Calculated properties

* orthorhombic NbAlO4 [Cmmm, no. 65], +2% biaxial strain parallel to (001), zero out-of-plane strain: PET-OMat-S (machine-learned potential) energy relative to the unstrained structure 11.44 meV/atom, half-trace of the in-plane stress tensor (compression negative) 8.126 GPa
* tetragonal Cu9CoPt2 [P4/mmm, no. 123]: DFT-LDA electronic density of states near the Fermi level (within about 0.4 eV) 0.642 states/eV per atom, spin polarization near E_F -39.29 %, maximum atom-resolved spin moment 1.318 μB
* monoclinic Ni3PdSi4 [Pm, no. 6]: GGA-PBE volume 13.0 Å³ per atom
* orthorhombic Zn2CoO3 [Cmc21, no. 36], magnetic moments reversed on every other (001) plane: GGA-PBE magnetic moment 0.00 μ_B/atom
* rhombohedral Ru4GeSi3 [R3, no. 146]: revPBE computed smallest valence-to-conduction band gap at the same k-point 0.281 eV
* orthorhombic Al4NiTb [Cmcm, no. 63]: GGA-PBE volume 17.3 Å³ per atom
* Cu2SnAg [P-6m2]: PET-OMat-S (machine-learned potential) (remark: without LO-TO splitting) highest-frequency Γ mode without LO–TO splitting 229 cm^-1
* wurtzite GaN, (11-20)-plane biaxial strain: +1.5%: GFN1-xTB (tight binding) lowest zone-center optical phonon frequency (negative if imaginary) 97.98 cm^-1
* orthorhombic Ti2ZrHfN4 [Pmmm, no. 47], (010)-plane biaxial strain: +1.6%: GGA-PBEsol (remark: doubtful) energy relative to the unstrained structure 10.13 meV/atom
* tetragonal Sn2Si3Ge5 [I-4m2, no. 119], (100)-plane biaxial strain: +1.5%: GFN1-xTB (tight binding) volume 25.4 Å³ per atom
* monoclinic Co4ZrSrGe4 [C2/m, no. 12]: GGA-PBEsol electronic density of states near the Fermi level (within about 0.2 eV) 0.666 states/eV per atom
* monoclinic BiSbS3 [C2/m, no. 12]: rVV10 formation enthalpy -0.38 eV atom⁻¹
* cubic AlN [F-43m, no. 216], (111)-plane biaxial strain: -2%: MEAM (force field) energy relative to the unstrained structure 10.46 meV/atom, half-trace of the in-plane stress tensor (compression negative) -8.314 GPa
* orthorhombic Mg3B5C [Amm2, no. 38]: RPBE computed energy band gap 0.00 eV
* TiTaNb4N6 [P3m1]: PET-OMat-S (machine-learned potential) formation enthalpy -1.06 eV atom⁻¹
* SrSc2B2O7 [R32]: DFT-LDA electron effective mass 0.57 mₑ
* cubic Co7Mg4As6 [Im-3m, no. 229]: GGA-PBE formation enthalpy -0.38 eV atom⁻¹
* AlPd4RuI2, 2D sheet, ε_biax = +1% in plane: GGA-PBE average nearest-neighbour interatomic distance 2.726 Å, geometric thickness (center to center of the outermost atoms) 7.605 Å, min. Ru–1NN distance 2.689 Å, longest Ru bond length in the first coordination shell 2.832 Å
* tetragonal GaScYN3 [I4mm, no. 107]: GGA-PBEsol (remark: doubtful) hole effective mass m_h* harmonically averaged over directions 0.398 mₑ
* TiFeCoPt [P4mm], +1% uniaxial strain along [110]: GGA-PBE cell length a 3.152 Å, lattice parameter c 5.507 Å, volumetric mass density 10.86 g/cm³, average nearest-neighbour interatomic distance 2.520 Å, min. Ti–1NN distance 2.520 Å, longest Ti bond length in the first coordination shell 2.665 Å
* cubic TaMg2ScO6 [Fm-3m, no. 225]: GGA-PBE volume 12.8 Å³ per atom
* tetragonal Al4AgMn [I4/mmm, no. 139]: SevenNet-0 (machine-learned potential) lowest zone-center optical phonon frequency (negative if imaginary) -86.62 cm^-1
* trigonal ZnHgAsI [P3m1, no. 156], fixed CdZnAsI cell: PET-MAD-S 1.6+D3(BJ) (machine-learned potential) (remark: without LO-TO splitting) highest-frequency Γ mode without LO–TO splitting 252 cm^-1
* CaPb2Zr3O9 [P4mm], -0.5% biaxial strain in the (001) plane: HSE computed energy band gap 3.71 eV
* α-NaOH, (001)-plane biaxial strain: +4.5%: GW (G0W0@PBE) computed smallest valence-to-conduction band gap at the same k-point 5.554 eV
* MnP-type IrSi: DFT-LDA electronic density of states near the Fermi level (within about 0.4 eV) 0.367 states/eV per atom
* NiPt [I41/amd]: GGA-PBE volume 13.4 Å³ per atom
* trigonal FeCrSTe [P3m1, no. 156]: SevenNet-l3i5 (machine-learned potential) (remark: doubtful: it relaxed to a cell whose proportions differ from the given one's by over 8%) volume 15.8 Å³ per atom
* Mn2CoPtNi4 [Pmm2]: r²SCAN computed energy band gap 0.00 eV
* tetragonal SnP: PET-MAD-S 1.6 (machine-learned potential) elastic Debye temperature θ_D 305.6 K
* YAl4GaN6 [P3m1]: DFT-LDA volumetric mass density 4.236 g/cm³, average nearest-neighbour interatomic distance 1.914 Å, cell length a 3.187 Å, lattice parameter c 15.63 Å, average Y-site bond length (4 nearest neighbors) 2.150 Å
* ZnAl6SiN8 [Pm]: PBEsol+D3(BJ) (remark: doubtful: it includes the strain energy of another functional's geometry) formation enthalpy -1.34 eV atom⁻¹